When Ir_Si in TiSi2(111) (C54 phase, Si termination, depth 0.6 Å) (cell edges a₀ < b₀ < c₀, Ir sits off the site in the optimized structure) is calculated with RPBE on rescaled rev-vdW-DF2 geometries (remark: the same calculation in rev-vdW-DF2 missed its lab check on pure metals; the clean surface is partly reconstructed; metastable, as a structure with a displaced host atom lies lower), the Ir-for-Si substitution energy vs. solid iridium and silicon is 0.29 eV and the E_seg (vs. equivalent site 4.4 Å deep, negative when this site is preferred) is -0.15 eV. We ran RPBE on rescaled rev-vdW-DF2 geometries on one Mg-for-Si substitution 0.4 Å deep in NbSi2(10-12) with Si termination (remark: the same calculation in rev-vdW-DF2 missed its lab check on pure metals) and found that its Mg-for-Si substitution energy vs. solid magnesium and silicon is 0.62 eV and its E_seg (vs. equivalent site 4.1 Å deep, negative when this site is preferred) is -1.00 eV.